formula	space group	system	functional	net spin on the atom (in its Voronoi cell) [electrons]
4H-SiC	P6$_{3}$mc	Ti-for-Si substitution next to an interstitial N atom, 4H polytype, charge +2, spin 1/2, on the quasi-cubic site of Si, about Cs symmetry, nucleus: Si with 1 N at 1.83 Å and 3 C at 1.83 to 1.88 Å, 1.83 Å from the atom with the most spin	r²SCAN on HSE06 geometries	-0.001